Calculated properties

NaSbOF4 in C2/c, monoclinic; r2SCAN+rVV10; net spin moment 0.00 Bohr magnetons per atom